First-principles data

Within r²SCAN+rVV10, Y₅AsSe₄ (Immm) is found to have a mass density of 5.83 g/cm³, an energy above the convex hull of competing phases of 6 meV per atom, a cohesive energy per atom of 5.59 eV per atom and a DOS at the Fermi level of 0.45 per eV per atom. tin dichloride difluoride (C2/c) was studied in r²SCAN+rVV10, where its mass density equals 3.42 g/cm³, its energy above the convex hull of competing phases equals 32 meV per atom and its cohesive energy per atom equals 3.51 eV per atom. Ca₇Sn₁₆ReO₃₂ (Cm) was studied in r2SCAN meta-GGA, where its mass density equals 5.63 g/cm³, its energy above the convex hull of competing phases equals 161 meV per atom and its cohesive energy per atom equals 4.90 eV per atom. Within r2SCAN meta-GGA, Ca₅Ge₃H (I4/mcm) is found to have a mass density of 3.24 g/cm³, an energy above the convex hull of competing phases of -9 meV per atom, a cohesive energy per atom of 3.45 eV per atom and a DOS at the Fermi level of 0.45 per eV per atom. Within r2SCAN meta-GGA, SrGaSiH (P3m1) is found to have a mass density of 4.13 g/cm³, an energy above the convex hull of competing phases of -17 meV per atom and a cohesive energy per atom of 3.42 eV per atom. Bi₂InSe₄ (R3̄m) was studied in r²SCAN+rVV10, where its mass density equals 7.27 g/cm³, its energy above the convex hull of competing phases equals 65 meV per atom, its cohesive energy per atom equals 3.09 eV per atom and its DOS at the Fermi level equals 0.85 per eV per atom. Within r²SCAN+rVV10, ZnBeO₂ (Pna2₁) is found to have a mass density of 4.93 g/cm³, an energy above the convex hull of competing phases of 22 meV per atom and a cohesive energy per atom of 5.12 eV per atom. Within r²SCAN+rVV10, Tl₂Sn₂S₅ (C2/c) is found to have a mass density of 5.73 g/cm³, an energy above the convex hull of competing phases of 10 meV per atom and a cohesive energy per atom of 3.51 eV per atom. Measurements on it find a density of 5.73 g/cm³ (monoclinic, calculated from lattice parameters, X-ray). Hf₂CuAs (P2₁/m) was studied in r²SCAN+rVV10, where its mass density equals 11.96 g/cm³, its energy above the convex hull of competing phases equals 7 meV per atom, its cohesive energy per atom equals 5.86 eV per atom and its DOS at the Fermi level equals 0.51 per eV per atom. CaPdF₄ (I4/mcm) was studied in r2SCAN meta-GGA, where its mass density equals 4.59 g/cm³, its energy above the convex hull of competing phases equals 8 meV per atom and its cohesive energy per atom equals 4.44 eV per atom. In experiments on it, the density is 4.58 g/cm³ (KBrF4 type, X-ray). Within r²SCAN+D4, Sb2Te2S (R-3m) is found to have a mass density of 5.84 g/cm³ and an energy above the convex hull of competing phases of 3 meV per atom. ordered Sr₃W₀.₈₇₅Mo₀.₁₂₅O₆ (P1̄) was studied in r²SCANh, where its mass density equals 6.22 g/cm³ and its energy above the convex hull of competing phases equals 0 meV per atom. BaAg₂MnV₂O₈ (P3̄) was studied in r²SCAN+U, where its mass density equals 5.43 g/cm³ and its energy above the convex hull of competing phases equals 8 meV per atom. Within r2SCAN meta-GGA, AgAl5S8 (F-43m) is found to have a mass density of 3.20 g/cm³, an energy above the convex hull of competing phases of 27 meV per atom and a cohesive energy per atom of 4.29 eV per atom. In the lab, Ag0.5Al2.5S4 (alloy, spinel, Fd-3m) shows a density of 3.26 g/cm³ (X-ray density). Mg₂VO₃ (Immm) was studied in r²SCAN+U, where its mass density equals 4.27 g/cm³ and its energy above the convex hull of competing phases equals 5 meV per atom. Within r2SCAN meta-GGA, BaPr2ZnS5 (I4/mcm) is found to have a mass density of 4.97 g/cm³ and an energy above the convex hull of competing phases of 5 meV per atom.